DFT results

compound, symmetry, functional, result
Ba1 Ca2 La1 Pt1, P4/mmm, DFT (r2SCAN), main component V_zz of the EFG tensor at Ba 1.31 ×10²¹ V/m²; asymmetry parameter η of the Ba EFG tensor 0.00; magnitude of the Ba quadrupole coupling constant 7.49 MHz; highest pure quadrupole resonance frequency of barium 3.75 MHz; main component V_zz of the EFG tensor at Ca -5.41 ×10²¹ V/m²; asymmetry parameter η of the Ca EFG tensor 0.09
Au1 V7, I4/mmm, DFT (r2SCAN), reflectivity for light of wavelength 450 nm 55 %; reflectivity for light of wavelength 550 nm 56 %; reflectivity for light of wavelength 633 nm 62 %; reflectivity for light of wavelength 650 nm 62 %